Simulation summary

At the TASK level, a Ga dangling bond (backed by two As and one O) with added S near the interface of Al2O3 on cation-terminated In0.5Ga0.5As(001) (0.4 Å into the In0.5Ga0.5As from interface 1, the upper cation-terminated (001) face of In0.5Ga0.5As against Al2O3) (remark: one site in one model; shallow levels aren't counted; a lower structure may be missing; the passivant also bonds to other atoms) shows a stable charge state q at EF = EV (In0.5Ga0.5As) of 1 e and a q (EF at In0.5Ga0.5As CBM) of -1 e.